DFT results

Calculations on a silicon dangling bond back-bonded to three N atoms with an S atom added, near the interface of SiO2 on Si3N4 (6.8 Å into the amorphous Si3N4 from interface 1) with HSE06 (remark: one site in one model; a metastable level; a lower structure may be missing; the passivant also bonds to other atoms; its rebonding leaves an atom further out short of a bond; this method missed its lab check) yield a transition level above valence band of amorphous Si3N4 (+1/0) of 2.63 eV and a transition level above valence band of amorphous Si3N4 (0/-1) of 1.90 eV.
Calculations on a C atom (bonded to H and 2 O, and to O of the surface) of intact adsorbed HCOOH on adsorbate-free In2O3(111) in the bixbyite structure (coverage 0.56 per nm²) with r2SCAN ΔSCF on r2SCAN+rVV10 geometries (remark: at best metastable, as a reacted form is lower; a bond of the surface opens) yield a core-level C 1s binding energy (from the vacuum level of the adsorbate-free surface, calibrated to one measured line) of 293.29 eV.
With HSE06, we obtain for the Ca-In pair (Ca_Ga–In_Ga) in β-gallium(III) oxide (space group C2/m) (charge 0, spin 1/2, on the Ga site with 6 O at a mean 2.00 Å and the Ga site with 6 O at a mean 2.00 Å, about C1 symmetry, nucleus: O with 3 Ga at 1.84 to 1.97 Å, 2.79 Å from the atom with the most spin) a net p spin on the atom (in its PAW sphere) of 0.055 electrons.
Calculations on the breaking of the Sc-O bond in a cluster model of Sc2O3, Sc(OH)F(H2O)-OSc(OH)2(H2O), on reaction with F⁻ in the aqueous phase (3 further explicit waters, etchant at 1 mol/L, a path on which the metal first binds the new group) with ωB97M-V/SMD//B3LYP-D4 (remark: this method missed its lab check; the metal has fewer neighbors than in many solids, so may react far more easily than its film; the metal may hold too few waters; ωB97M-V's barriers on metals are below measured ones; forms with a further bridge, which can be much lower, were left out) yield a gas-phase electronic part of the Gibbs energy barrier at 25 °C of 79.4 kJ/mol, a continuum solvation part of the Gibbs energy barrier at 25 °C of -29.5 kJ/mol, a zero-point part of the Gibbs energy barrier at 25 °C of -6.6 kJ/mol, a thermal enthalpy part of the Gibbs energy barrier at 25 °C of 1.0 kJ/mol and an entropic (-TΔS) part of the Gibbs energy barrier at 25 °C of -2.9 kJ/mol.